Computed values

Calculations on Zr<sub>2</sub>WTa<sub>3</sub> (R-3m) with DFT-PBEsol yield an electronic density of states near the Fermi level (within about 0.2 eV) of 1.470 states/eV per atom, a VRH shear modulus G of 47.44 GPa, a modulus of elasticity (Hill average) of 130.6 GPa, an elastic tensor component C<sub>11</sub> of 230.2 GPa, an elastic tensor component C<sub>12</sub> of 131.7 GPa and an elastic tensor component C<sub>13</sub> of 152.4 GPa.
With PBEsol+DMFT, we obtain for Zr<sub>2</sub>VN<sub>3</sub> (Amm2) (keeping the Nb<sub>2</sub>VN<sub>3</sub> lattice) a calculated band gap of 0.00 eV.
Calculations on ZnAlInO4 (Imma) with DFT (r2SCAN) yield a static dielectric constant κ of 10.7.
With PET-OMat-S (machine-learned potential), we obtain for ordered Cd<sub>0.25</sub>Mg<sub>0.75</sub>O (R-3m) (remark: without LO-TO splitting) a maximum zone-center phonon frequency (no LO-TO splitting) of 613 1/cm.
With RPA@PBEsol, we obtain for TaIrCo<sub>4</sub> (F-43m) (remark: doubtful: it includes the strain energy of another functional's geometry) a formation energy of -0.19 eV atom⁻¹.
Calculations on ordered Mg<sub>0.8</sub>Zn<sub>0.2</sub>Se (R3m) with AM05 yield a calculated E<sub>g</sub>^dir of 2.107 eV.
Calculations on ordered Cs<sub>0.25</sub>K<sub>0.75</sub>Cl (Cmmm) (+1.5% biaxial strain parallel to (010)) with rVV10 yield a calculated E<sub>g</sub>^dir of 4.404 eV.
With hybrid DFT (HSE06), we obtain for In<sub>5</sub>GaAs<sub>6</sub> (P-4m2) a calculated E<sub>g</sub>^dir of 0.501 eV.
Calculations on Ta2AuAl (I4/mmm) with SevenNet-l3i5 (machine-learned potential) yield a VRH shear modulus G of 39.42 GPa, a modulus of elasticity (Hill average) of 110.9 GPa, an elastic tensor component C<sub>11</sub> of 220.4 GPa, an elastic tensor component C<sub>12</sub> of 178.5 GPa, an elastic tensor component C<sub>13</sub> of 180.2 GPa and an elastic tensor component C<sub>33</sub> of 271.1 GPa.
With DFT (r2SCAN), we obtain for ordered Cd<sub>0.25</sub>Hg<sub>0.75</sub>Te (Amm2) (shear strain of +5.4% between the [001] and [100] directions) a strain energy of 6.183 meV per atom and a shear component of the stress tensor of 1.060 GPa.
Calculations on La<sub>3</sub>YSc<sub>4</sub>Sb<sub>4</sub> (I4mm) (shear strain of +5.4% between the [001] and [100] directions) with PET-MAD-S 1.6 (machine-learned potential) yield a lowest zone-centre optic mode frequency (negative when imaginary) of 65.95 1/cm.
Calculations on MgSnZn<sub>2</sub>Te<sub>4</sub> (C2/m) (keeping the CdSnZn<sub>2</sub>Te<sub>4</sub> lattice) with PET-MAD-S 1.6 (machine-learned potential) (remark: without LO-TO splitting) yield a maximum zone-center phonon frequency (no LO-TO splitting) of 198 1/cm.
With DFT (r2SCAN), we obtain for BiGaSO<sub>6</sub> (P312) a density of 6.659 g/cc, a mean nearest-neighbour distance of 1.790 Å, an a-axis lattice constant of 4.878 Å, a unit-cell edge length c of 4.922 Å and a mean S-site bond distance (CN = 6) of 1.684 Å.
Calculations on Hf4CN3 (P-3m1) with DFT-PBEsol yield an elastic tensor component C<sub>33</sub> of 577.6 GPa, an elastic tensor component C<sub>44</sub> of 127.6 GPa, an isotropic Poisson ratio (VRH) of 0.241, a longitudinal sound velocity v<sub>l</sub> (polycrystalline) of 5.968 km s⁻¹, an aggregate shear-wave velocity V<sub>S</sub> of 3.485 km s⁻¹ and a θ<sub>D</sub>^el of 507.6 K.
Calculations on rock-salt CaO (Fm-3m) (-0.8% uniaxial strain parallel to [110]) with DFT-PBEsol yield a strain energy of 0.609 meV per atom and a tension-positive uniaxial stress of -1.564 GPa.
Calculations on Ge<sub>6</sub>SSe<sub>4</sub>Te (P3m1) with PET-OMat-S (machine-learned potential) yield a formation energy of -0.20 eV atom⁻¹.